* La6B2N7 (C2/m): r2SCAN+rVV10 spin polarisation of the current, negative for the minority spin 0.0 %, root-mean-square Fermi velocity 3.99 10⁵ m/s, lowest plasma frequency of any direction 0.59 eV, resistivity times mean free path 92.0 10⁻¹⁶ Ω m², resistivity times mean free path, along the best axis 40.3 10⁻¹⁶ Ω m², resistivity times mean free path, along the worst axis 466.5 10⁻¹⁶ Ω m²
* ScRuP (Pnma): DFT-r2SCAN spin polarisation of the current, negative for the minority spin 0.0 %, lowest plasma frequency of any direction 2.04 eV, highest plasma frequency of any direction 2.58 eV, resistivity times mean free path 28.6 10⁻¹⁶ Ω m², resistivity times mean free path, along the best axis 23.1 10⁻¹⁶ Ω m², resistivity times mean free path, along the worst axis 37.1 10⁻¹⁶ Ω m²
* PrPtSb (P63mc): r2SCAN+rVV10 spin polarisation of the current, negative for the minority spin 0.0 %, root-mean-square Fermi velocity 4.36 10⁵ m/s, lowest plasma frequency of any direction 1.61 eV, resistivity times mean free path 46.8 10⁻¹⁶ Ω m², resistivity times mean free path, along the best axis 39.4 10⁻¹⁶ Ω m², resistivity times mean free path, along the worst axis 75.4 10⁻¹⁶ Ω m²
* Fe4ZnB4 (Immm): DFT-r2SCAN spin polarisation of the current, negative for the minority spin 44 %